DFT results

Crystal & Space group & System & Functional & Remark & Result \\
\hline
Sn3PtS4Se4 & P3m1 & - & HSE06 & - & calculated widest gap near the Fermi level 1.087 eV; calculated gap between filled and empty levels 1.087 eV \\
SrTeSe & No. 9 & - & AFQMC & - & cohesive energy 3.603 eV/atom \\
CeTeCl & - & (001) film, about 8 Å thick, with O for the outermost Te & PBEsol+SOC & - & work function 3.71 eV \\
α-Li2IrO3 & No. 12 & - & r2SCAN & - & shortest distance between two atoms 1.979 Å \\
(10-10)-oriented HfCuZn surface & No. 189 & 5.8-Å-thick slab & r²SCAN+SOC & - & density of states within about 0.2 eV of the Fermi level 0.952 states/eV per atom \\
Ga7AlTe4Se4 & No. 156 & neutral gallium vacancy (VGa) (site 6 of 7), 48-atom cell, chemical potentials of the pure elements & MACE-MPA-0+D3(BJ) (machine-learned potential) & doubtful: a label or description may not fit the structure that was computed & formation energy 1.62 eV \\
Cs2LiMnO4 & No. 36 & chlorine dopant on an oxygen site (ClO) (site 2 of 3), 1 in every 16 substituted & HSE03 & - & calculated widest gap near the Fermi level 3.193 eV; calculated gap between filled and empty levels 3.193 eV; net spin moment of the cell 9 μB; largest spin moment on one atom 2.405 μB \\
YGa2ScN4 & No. 25 & - & HSE06 & - & onset of strong absorption (10 per μm) 4.196 eV; reflectance at 589 nm 17.15 %; refractive index at 589 nm 2.414; extinction coefficient at 589 nm 0.000; refractive index at 193 nm 2.366; extinction coefficient at 193 nm 2.153 \\
CdIn4Sb4Se & No. 8 & neutral antimony-on-indium antisite defect (SbIn) (site 4 of 4), 30-atom cell, chemical potentials of the pure elements & BEEF-vdW & doubtful: it includes the strain energy of another functional's geometry & formation energy 1.54 eV \\
NiGa2O4 & Imma & N substituting for O (next to 3 Ga and 1 Ni), 1 in 16 & WC & not the ground state & calculated gap between filled and empty levels 0.145 eV \\
In4BSb5 & No. 8 & - & HSE06 & - & density of states within about 0.4 eV of the Fermi level 0.029 states/eV per atom \\
paraguanajuatite (Bi2Se3) & - & carbon dopant on a selenium site (CSe) (3-fold site), 8.33% C doping & mBEEF & doubtful: the moment doesn't fit the electron count, so bands are partly filled on this k-mesh & net spin moment of the cell 1.335 μB; largest spin moment on one atom 0.461 μB \\
β-MoB2 & R-3m & In substituting for Mo, 12.5% In & r2SCAN & - & lattice constant a 3.025 Å; lattice constant c 21.27 Å; mean distance from the doped site to its 10 nearest neighbours 2.473 Å; change in volume per atom 2.665 % \\
FrMnBr3 & No. 194 & neutral manganese self-interstitial (Mn_i), 30-atom cell, chemical potentials of the pure elements & PBEsol & not the ground state & formation energy 3.31 eV \\
(001)-oriented Ti5Ir6Zn surface & No. 71 & 12.3-Å-thick slab & PBEsol & - & calculated band gap 0.00 eV \\
Ca2RuNiGe2 & No. 115 & cobalt dopant on a ruthenium site (CoRu), 1 in every 4 substituted & AM05 & - & density of states within about 0.4 eV of the Fermi level 0.688 states/eV per atom; spin polarisation near the Fermi level -0.40 %; net spin moment of the cell 1.408 μB; largest spin moment on one atom 0.895 μB \\
TiV7 & R-3m & Hf substituting for Ti, 1 in 4 & PBEsol & - & lattice constant a 8.476 Å; lattice constant c 10.40 Å; mean distance from the doped site to its 14 nearest neighbours 2.837 Å; change in volume per atom 1.091 % \\
1T-TaS2 & - & zinc dopant on a tantalum site (ZnTa), 11.1% Zn doping & HSE06+D3(BJ) & - & density of states within about 0.4 eV of the Fermi level 0.305 states/eV per atom \\
In6Ga2As5Sb3 & No. 6 & tin dopant on an arsenic site (SnAs) (site 3 of 5), 1 in every 10 substituted & r2SCAN & - & calculated gap between filled and empty levels 0.000 eV \\
Pd3Au4 & Immm & (010) surface, 9.8 Å film & r2SCAN & - & work function 5.14 eV \\
Co2PtNi9 & No. 164 & - & r2SCAN & - & formation energy -0.02 eV/atom \\
Ca4IrO6 & No. 167 & fluorine dopant on an oxygen site (FO), 1 in every 24 substituted & r2SCAN & - & lattice constant a 9.318 Å; lattice constant c 11.16 Å; mean distance from the doped site to its nearest neighbour 2.140 Å; change in volume per atom 0.271 % \\
(0001)-oriented TaW2Mo2 surface & No. 166 & 9.1-Å-thick slab & HSE03 & doubtful: it includes the strain energy of another functional's geometry & surface energy 3.33 J/m2 \\
(110)-oriented RhPtCu4 surface & No. 123 & 3.8-Å-thick slab & TM & - & work function 5.15 eV \\
Ge2MnTe4 & R-3m & - & r²SCAN+rVV10 & - & density of states within about 0.4 eV of the Fermi level 0.365 states/eV per atom; spin polarisation near the Fermi level 52.12 %; largest spin moment on one atom 4.003 μB \\
TiPdSi & No. 62 & arsenic dopant on a silicon site (AsSi), 1 in every 16 substituted & HSE06 & - & calculated gap between filled and empty levels 0.000 eV \\
CsRbLa2O4 & P-6m2 & - & PBEsol & - & hole mass (harmonic mean over directions) 1.546 m_e; shear modulus (Hill average) 31.50 GPa; Young's modulus (Hill average) 82.34 GPa; elastic constant C11 153.8 GPa; elastic constant C12 59.00 GPa \\
MgZn2O3 & P-3m1 & (11-20) surface, 9.0 Å film & HSE06 & - & electron affinity 3.51 eV \\
WGe2 & I4/mmm & - & r2SCAN & - & density of states within about 0.4 eV of the Fermi level 0.224 states/eV per atom \\
YTi2Ga2 & No. 139 & - & r2SCAN & - & density of states within about 0.2 eV of the Fermi level 0.685 states/eV per atom; spin polarisation near the Fermi level 13.87 %; largest spin moment on one atom 0.920 μB \\
(10-10)-oriented Zr6PdTe2 surface & No. 189 & 6.7-Å-thick slab & PBEsol & - & work function 3.70 eV \\
KC2N5H4O6 & P1 & - & r²SCAN+rVV10 & doubtful & electron effective mass 3.67 m_e \\